DFT results

* nickel monosilicide (NiSi) [Pnma], Hf in solid solution, element-rich limits at μi = μi(pure element) or where a vacancy formation energy reaches zero, other compounds neglected: r²SCAN (remark: this method missed its lab check; this route is in doubt) equilibrium activation energy of diffusion by Ni vacancies, from its most stable site (Ni-rich) 5.99 eV, equilibrium activation energy of diffusion by Ni vacancies, from its most stable site (Si-rich) 3.15 eV
* dinickel silicide (Ni2Si) [Pnma], Li in solid solution, element-rich limits at μi = μi(pure element) or where a vacancy formation energy reaches zero, other compounds neglected: PBEsol on r2SCAN geometries (remark: the same calculation in r2SCAN missed its lab check) equilibrium activation energy of diffusion by Ni vacancies, from its most stable site (Ni-rich) 3.74 eV, equilibrium activation energy of diffusion by Ni vacancies, from its most stable site (Si-rich) 1.64 eV
* Ni2Al3 [P-3m1], dissolved Be, rich limits set by the pure elements or spontaneous vacancies, ignoring other compounds: r²SCAN (remark: this method missed its lab check; this route is in doubt) equilibrium activation energy of diffusion by Ni vacancies, from its most stable site (Ni-rich) 6.18 eV, equilibrium activation energy of diffusion by Al vacancies, from its most stable site (Ni-rich) 3.25 eV, equilibrium activation energy of diffusion by Ni vacancies, from its most stable site (Al-rich) 3.18 eV, equilibrium activation energy of diffusion by Al vacancies, from its most stable site (Al-rich) 5.57 eV
* nickel monoaluminide (NiAl) [Pm-3m], Be in solid solution, element-rich limits at μi = μi(pure element) or where a vacancy formation energy reaches zero, other compounds neglected: optB86b-vdW on r2SCAN geometries (remark: the same calculation in r2SCAN missed its lab check; this route is in doubt) equilibrium activation energy of diffusion by Ni vacancies, from its most stable site (Ni-rich) 5.29 eV, equilibrium activation energy of diffusion by Al vacancies, from its most stable site (Ni-rich) 2.66 eV, equilibrium activation energy of diffusion by Ni vacancies, from its most stable site (Al-rich) 2.27 eV, equilibrium activation energy of diffusion by Al vacancies, from its most stable site (Al-rich) 3.90 eV